First-principles data

formula & system & theory & remark & result \\
\hline
amorphous Ga2O3 & O atom (neighbours Ga at 1.86 Å (which has 4 O), Ga at 1.87 Å (5 O), Ga at 1.93 Å (5 O)), defect-free, quenched sample 4, 1 eV broadening, energy scale calibrated to ZnO's measured peak & r2SCAN with a full core hole & such values missed their lab check; a learned potential made the glass & onset of the O K-edge absorption (where the cross-section reaches 0.25 Mb) 532.79 eV; centroid of the O K-edge absorption (over 528 to 548 eV) 538.89 eV; peak energy of the O K-edge absorption (1st of 3 peaks) 534.4 eV; peak energy of the O K-edge absorption (2nd of 3 peaks) 537.1 eV; peak energy of the O K-edge absorption (3rd of 3 peaks) 541.0 eV \\
gas-phase reaction Co(CO)3(NO) → Co(CO)3 + NO & - & RPBE//PBE0-D3(BJ) & not checked against measurements & reaction enthalpy at 298 K 253.7 kJ/mol \\
a-InGaO (In:Ga = 3:1) & In atom (bonded to 6 O; 3.21 Å from the defect) at an O vacancy (charge 0; the missing O was bonded to 1 In and 2 Ga; nearest metals Ga at 1.6 Å, Ga at 1.9 Å, In at 2.0 Å, Ga at 3.2 Å and In at 3.2 Å) & r2SCAN meta-GGA & such values missed their lab check, which had only other elements; a learned potential made the glass & quadrupole coupling C_Q of ¹¹⁵In -267 MHz; field-gradient asymmetry η 0.45 \\
atomic I adsorbed on Ir(111) & - & r2SCAN+rVV10//rev-vdW-DF2 & the same calculation in rev-vdW-DF2 missed its lab check & adsorption energy (negative if bound) -3.35 eV; formation energy (against HI(g) and H2(g)) -2.26 eV \\